Crystal	Symmetry	Case	Functional	Result
SnS2 (tin disulfide)	#166	+4.5% strain along [1-100], no Poisson relaxation	r²SCAN+D3(BJ)	lowest optical phonon at the zone centre (negative if imaginary) 20.77 cm⁻¹
ordered ScAl0.5In0.5	#225	in the unit cell of Sc2ZnIn	HISS	lowest optical phonon at the zone centre (negative if imaginary) 179.5 cm⁻¹
Al3AsSb2	#156	-	PBEsol	lowest optical phonon at the zone centre (negative if imaginary) 44.39 cm⁻¹; mean lattice thermal conductivity at 300 K 27.11 W/(m K); lattice thermal conductivity across the c axis at 300 K 28.60 W/(m K); lattice thermal conductivity along the c axis at 300 K 24.12 W/(m K); mean lattice thermal conductivity at 300 K with a single isotope of each element 27.52 W/(m K)
Br2I2MnPb	#12	-	r²SCAN+D3(BJ)	lowest optical phonon at the zone centre (negative if imaginary) 40.46 cm⁻¹